{"formula": "In8PN3As4", "sg": "R3m, rhombohedral", "xc": "DFT (PBE)", "remark": "doubtful: it includes the strain energy of another functional's geometry", "formation energy referenced to the R3m phases of In2PAs and In2NAs [meV/atom]": 16.22}